Task: estimate the RPA@r2SCAN result for tetragonal Na$_{2}$SrSbH (No. 123).
Answer: formation energy -0.72 eV/atom

Task: estimate the optB88-vdW result for orthorhombic CsKAuAs (No. 40).
Answer: formation energy -0.57 eV/atom

Q: What does r2SCAN+D3(BJ)-ATM give for CsZn2GaSe4 (No. 23)?
A: The formation energy is -0.79 eV/atom.

Task: estimate the DFT-r2SCAN result for Zn2SSe (I-42d).
Answer: formation energy -0.92 eV/atom

Q: What does SCAN give for trigonal ordered Sn$_{0.8}$Ge$_{0.2}$S$_{0.8}$Se$_{1.2}$ (No. 156) (remark: doubtful: it includes the strain energy of another functional's geometry)?
A: The formation energy is -0.33 eV/atom.

Q: What does DFT-r2SCAN give for Cd3Pt4Ga (I4/mmm)?
A: The formation energy is -0.44 eV/atom.

Q: What does r2SCAN+D3(BJ) give for monoclinic Mg$_{2}$CaI$_{6}$ (No. 12)?
A: The formation energy is -1.68 eV/atom.

Q: What does DFT (LDA) give for monoclinic Ni$_{5}$PdB$_{6}$ (No. 8) (remark: doubtful: it includes the strain energy of another functional's geometry)?
A: The formation energy is -0.08 eV/atom.

Q: What does r2SCAN+rVV10 give for rhombohedral ordered GaTe$_{0.5}$S$_{0.5}$ (No. 160)?
A: The formation energy is -0.53 eV/atom.

Task: estimate the DFT-r2SCAN result for orthorhombic InGa$_{2}$As$_{3}$ (No. 44).
Answer: formation energy -0.42 eV/atom

Q: What does DFT-HSE06 give for NiAl (Pmmn) (remark: doubtful: it includes the strain energy of another functional's geometry)?
A: The formation energy is -0.66 eV/atom.
In the lab, NiAl (CsCl type, Pm-3m) shows a formation enthalpy of -28.3 kcal/mol (298 K).

Q: What does r2SCAN-L give for hexagonal TiNbCAs (No. 187)?
A: The formation energy is -0.88 eV/atom.

Q: What does DFT-PBEsol give for orthorhombic Sr$_{2}$CoIrIn$_{4}$ (No. 38)?
A: The formation energy is -0.29 eV/atom.

Task: estimate the rVV10 result for monoclinic Pt$_{3}$Pd$_{6}$TlCd$_{2}$ (No. 12) (remark: doubtful: it includes the strain energy of another functional's geometry).
Answer: formation energy -0.15 eV/atom

Q: What does BEEF-vdW give for monoclinic NiGa$_{2}$S$_{4}$ (No. 12)?
A: The formation energy is -0.61 eV/atom.

Task: estimate the DFT-r2SCAN result for NaCaYF6 (P3).
Answer: formation energy -4.10 eV/atom

Task: estimate the PET-OMAD-S (machine-learned potential) result for tetragonal NbTi$_{3}$C$_{2}$N$_{2}$ (No. 139).
Answer: formation energy -1.37 eV/atom

Q: What does DFT-HSE06 give for Ga3Al5 (Cmmm) (remark: doubtful: it relaxed to a cell whose proportions differ from the given one's by over 8%)?
A: The formation energy is 0.04 eV/atom.

Q: What does optB88-vdW give for Sc3In2Al2N7 (R-3m) (remark: doubtful: it includes the strain energy of another functional's geometry)?
A: The formation energy is -1.23 eV/atom.

Q: What does DFT-PBEsol give for Co4As2P2SeS3 (P1)?
A: The formation energy is -0.60 eV/atom.

Q: What does DFT-r2SCAN give for Tl2InH3F6 (C2/m)?
A: The formation energy is -1.75 eV/atom.

Q: What does DFT (LDA) give for triclinic NbS$_{2}$F$_{2}$ (No. 2) (remark: doubtful: it includes the strain energy of another functional's geometry)?
A: The formation energy is -2.07 eV/atom.

Task: estimate the vdW-DF-cx result for triclinic CaAuF$_{5}$ (No. 2) (remark: doubtful: it includes the strain energy of another functional's geometry).
Answer: formation energy -2.31 eV/atom

Task: estimate the r2SCAN+D3(BJ) result for trigonal ordered VI$_{0.25}$Br$_{1.75}$ (No. 156) (remark: not the ground state).
Answer: formation energy -1.39 eV/atom